RPBE//rev-vdW-DF2 run on CO2 adsorbed on Si-terminated tetragonal MoSi2(112) precovered with 7.3 O per nm², 1.24 nm² cell (remark: the same calculation in rev-vdW-DF2 missed its lab check on clean surfaces; the surface itself rearranges; the layer rearranges into a lower form than its reference; the layer has a lower arrangement that the search missed; may include a further rebuilding of the surface) finished: E_ads (negative if bound) = -0.96 eV, ΔΔE_ads vs. clean surface (positive = weaker binding) = -0.85 eV
RPBE//rev-vdW-DF2 run on Mo(CH2CHCH2)Cp(CO)2 adsorbed on Mo(110) precovered with 4.6 H per nm², 1.75 nm² cell (remark: the same calculation in rev-vdW-DF2 missed its lab check on clean surfaces; a bond is so stretched that an adsorbate may be little more than its pieces; an adsorbed state may be short-lived) finished: E_ads (negative if bound) = -2.22 eV
rev-vdW-DF2//r2SCAN+rVV10 run on XeF2/hydroxylated m-ZrO2(-111), bridging OH density 4.5 nm⁻², not dissociated, surface concentration 0.75E14 cm-2 (remark: not checked against measurements; at best metastable, as a reacted form is lower in r2SCAN+rVV10) finished: adsorption energy E_ads (negative = exothermic) = -0.63 eV
rev-vdW-DF2//r2SCAN+rVV10 run on MeSH adsorbed on 4H-SiC(0001), with one OH on each top Si atom, not dissociated, surface concentration 1.02E14 cm-2 (remark: not checked against measurements; an idealized termination) finished: adsorption energy E_ads (negative = exothermic) = -0.28 eV
optB88-vdW//rev-vdW-DF2 run on atomic I adsorbed on Si-terminated C49-TiSi2(021) (axes a < c < b) (remark: the same calculation in rev-vdW-DF2 missed its lab check) finished: E_ads (negative if bound) = -2.77 eV, formation energy referenced to gas-phase HI and H2 = -1.69 eV
RPBE//rev-vdW-DF2 run on Ir(acac)(CO)2 adsorbed on Ir(111) precovered with 1.2 acac per nm², 1.61 nm² cell, acac: acetylacetonate (remark: the same calculation in rev-vdW-DF2 missed its lab check on clean surfaces) finished: E_ads (negative if bound) = -0.33 eV, ΔΔE_ads vs. clean surface (positive = weaker binding) = 0.63 eV
r2SCAN+rVV10 run on adsorbed W(CO)6 on the Si0.5Ge0.5(100)-2×1 surface with singly H-terminated dimers (one H per dimer atom), not dissociated, surface concentration 0.82E14 cm-2 (remark: not checked against measurements; one random arrangement of the alloy) finished: adsorption energy E_ads (negative = exothermic) = -0.44 eV
rev-vdW-DF2 run on Pt(MeCp)Me3 adsorbed on bare Ru(0001), not dissociated, surface concentration 0.99E14 cm-2 (remark: the same calculation in r2SCAN+rVV10 missed its lab check; partly dissociated, with a bond stretched by over 18%; at best metastable, as a reacted form is lower in r2SCAN+rVV10) finished: adsorption energy E_ads (negative = exothermic) = -1.43 eV
RPBE//rev-vdW-DF2 run on Al(Me-amd)Cl2 adsorbed on Al-terminated RuAl(100), Me-amd: N,N'-dimethylacetamidinate (remark: the same calculation in rev-vdW-DF2 missed its lab check) finished: E_ads (negative if bound) = -0.85 eV, formation energy E_f with respect to solid aluminum and gaseous CH4, NH3, HCl and H2 = 1.16 eV
r2SCAN+rVV10 run on SiI4 on α-cristobalite SiO2(101) with 4.9 single silanols per nm², not dissociated, surface concentration 0.61E14 cm-2 (remark: this method missed its lab check) finished: adsorption energy E_ads (negative = exothermic) = -0.64 eV
RPBE-D3//r2SCAN+rVV10 run on HBr adsorbed on hydroxylated rutile SnO2(110), with 4.7 terminal OH and 4.7 bridging OH per nm², coverage 0.78 per nm², intact (remark: not checked against measurements; depends on the slab's thickness; at best metastable, as a reacted form is lower in r2SCAN+rVV10) finished: adsorption energy E_ads (negative = exothermic) = -0.29 eV
ωB97M-V//r2SCAN+rVV10 run on AsH3 adsorbed on Si(100)-(2×1), with one Cl on each dimer atom, coverage 0.85 per nm², intact (remark: not checked against measurements) finished: adsorption energy E_ads (negative = exothermic) = -0.17 eV
r2SCAN+rVV10//rev-vdW-DF2 run on NiCp2 adsorbed on Ni/Si-terminated NiSi(111) precovered with 1.3 (Cp) per nm², in-plane cell area 1.54 nm² (remark: the same calculation in rev-vdW-DF2 missed its lab check on clean surfaces) finished: E_ads (negative if bound) = -1.39 eV, ΔΔE_ads vs. clean surface (positive = weaker binding) = 0.38 eV
ωB97M-V//r2SCAN+rVV10 run on H2S adsorbed on amorphous Si3N4 with 4.3 F and 4.3 NH per nm², coverage 0.86 per nm², intact (remark: not checked against measurements; one small patch, and a learned potential made the glass; the surface is metastable, as it has a lower form) finished: adsorption energy E_ads (negative = exothermic) = -0.39 eV
r2SCAN+rVV10//rev-vdW-DF2 run on CH3CHCH2 adsorbed on Si-terminated NiSi2(111) (remark: the same calculation in rev-vdW-DF2 missed its lab check) finished: E_ads (negative if bound) = -1.23 eV, formation energy referenced to gas-phase CH4 and H2 = 1.94 eV
rev-vdW-DF2//r2SCAN+rVV10 run on N2 adsorbate on a clean TiO2(101) substrate (anatase phase), not dissociated, surface concentration 0.86E14 cm-2 finished: adsorption energy E_ads (negative = exothermic) = -0.27 eV